Simulation summary

Formula	Space group	Case	Functional	Remark	Total magnetic moment per cell [Bohr magnetons]	Largest on-site spin moment [Bohr magnetons]
Ga$_2$InP$_2$As	P3m1, No. 156	sulfur-on-phosphorus substitution (next to 4 Ga), sublattice concentration 1/8	LAK	doubtful	0.444	0.050
ScInO$_3$	R32, No. 155	neutral scandium vacancy, supercell size: 40 atoms	r²SCAN	-	3	0.512
ScInAl2O6	R3	neutral Al vacancy (site 1 of 2), 40-atom cell	PBEsol	-	3	0.292
ordered Sc$_{0.5}$Al$_{0.5}$N	P4/mmm, No. 123	neutral scandium vacancy, supercell size: 32 atoms	WC	doubtful	0.464	0.044